First-principles data

Crystal	Space group	Theory	Result
CoAuSn	I4/mmm	MACE-MPA-0 (machine-learned potential)	Voigt–Reuss–Hill shear modulus 21.03 GPa; Young's modulus E in the Hill approximation 58.61 GPa; second-order elastic constant C$_{11}$ 129.8 GPa; second-order elastic constant C$_{12}$ 52.28 GPa; second-order elastic constant C$_{13}$ 82.98 GPa; second-order elastic constant C$_{33}$ 147.2 GPa
HfNb$_3$N$_4$	C2/m	PET-MAD-S 1.6 (machine-learned potential)	Voigt–Reuss–Hill shear modulus 187.2 GPa; Young's modulus E in the Hill approximation 457.4 GPa; Voigt-Reuss-Hill Poisson ratio ν$_{VRH}$ 0.222; v$_L$ (polycrystal) 7.411 km s⁻¹; polycrystalline transverse sound velocity 4.431 km s⁻¹; elastic Debye temperature θ$_D$ 653.0 K